Formula & Space group & Case & expt. & Theory & Remark & Result \\
\hline
La6O12U & R-3 & +1.5% biaxial strain parallel to (0001), zero out-of-plane strain & - & HSE06 & - & calculated smallest direct gap 3.770 eV; hole mass (harmonic mean over directions) 3.263 m_e \\
L12 LaPd3 & Pm-3m & - & - & PBEsol & - & density of states within about 0.4 eV of the Fermi level 0.316 states/eV per atom \\
AuIn4Pd & P4/mmm & - & - & HSE12s+SOC & - & calculated band gap 0.0 eV \\
BCaCo3Cu & P6/mmm & (0001) in-plane biaxial strain of +0.75% & - & PBEsol & - & lattice constant a 5.030 Å; lattice constant c 6.756 Å; density 6.534 g/cm³; mean distance to the nearest neighbour 2.226 Å; shortest distance from Ca to its first shell of neighbours 2.866 Å; longest distance from Ca to its first shell of neighbours 3.378 Å \\
Fe9Pt & P-6m2 & at the lattice parameters of Ru9Pt & - & LDA & - & density of states within about 0.2 eV of the Fermi level 1.473 states/eV per atom; spin polarisation near the Fermi level -73.97 %; largest spin moment on one atom 2.675 μB \\
AgAlTe4Zn2 & I-42m & - & - & MACE-MPA-0 (machine-learned potential) & without LO-TO splitting & top optical phonon 286 cm-1 \\
Al2CoNi & P4/mmm & - & - & MACE-MPA-0 (machine-learned potential) & - & energy of formation -0.6 eV/atom \\
Cu4S6SiSn & Cm & - & - & r2SCAN & - & energy of formation -0.5 eV/atom \\
CsK2Au3C6 & C2/m & - & - & GW (G₀W₀@r²SCAN) & - & calculated band gap 3.7 eV \\
AgAuPt3 & P1 & - & - & PBEsol & - & volume 16 Å³/atom \\
ordered NiBr0.5Cl1.5 & P-1 & ordering with P-1 symmetry, 50% of pairs unlike & - & B3LYP & doubtful: it includes the strain energy of another functional's geometry & energy relative to the P1 order with 50% unlike pairs -1.431 meV/atom \\
CrAu5 & C2/m & +1% uniaxial strain along [001] & - & PBEsol+DMFT & - & largest lasting moment of a d shell in the paramagnet 4.425 μB; largest instantaneous moment of a d shell 4.494 μB \\
ordered PbS0.5Te0.5 & R-3m & ordering with R-3m symmetry, 38% of pairs unlike & - & PET-OMAD-S (machine-learned potential) & - & energy of formation -0.4 eV/atom \\
CaCd2P2 & P-3m1 & (0001) in-plane biaxial strain of +1% & - & PET-MAD-S 1.6 (machine-learned potential) & - & energy relative to the unstrained cell 1.839 meV/atom; mean in-plane stress, positive in tension 1.289 GPa \\
wurtzite cadmium(II) sulfide & P6_3mc & +3% shear deformation between [0001] and [11-20] & unstrained CdS (P63mc): band gap = 2.42 eV (bulk) & sX-LDA & - & calculated band gap 1.7 eV \\
B2InN4Sc & P3m1 & at the lattice parameters of InAlB2N4 & - & HSE03 & - & calculated band gap 2.5 eV \\
AlPtRhRu & F-43m & - & - & r2SCAN & - & density of states within about 0.2 eV of the Fermi level 1.412 states/eV per atom; mean Fermi velocity 2.159 10⁵ m/s \\
Ag2Cl6Te & R-3 & (11-20) in-plane biaxial strain of -1% & - & r²SCAN+D3(BJ) & doubtful & longest distance from Cl to its first shell of neighbours 2.949 Å \\
PtSi & C2/m & - & - & optB88-vdW & - & density of states within about 0.2 eV of the Fermi level 0.292 states/eV per atom \\
Cu5NiRh4 & P3m1 & at the lattice parameters of Co4NiCu5 & - & PBEsol & - & density of states within about 0.2 eV of the Fermi level 0.890 states/eV per atom; spin polarisation near the Fermi level -9.85 %; largest spin moment on one atom 0.543 μB \\
Ba2BiO2PTe3 & Cm & - & - & r2SCAN & - & calculated smallest direct gap 1.352 eV \\
CuInSe2 (copper indium selenide) & C2/m & - & - & LDA & doubtful: it includes the strain energy of another functional's geometry & energy relative to the R-3m order 11.59 meV/atom \\
In2O4Yb & C2/m & - & - & PBEsol & doubtful: it relaxed to a cell whose proportions differ from the given one's by over 8% & volume 14 Å³/atom \\
Ba2BrSb & R-3m & - & - & EV93 & - & mean electron mass 0.49 m_e \\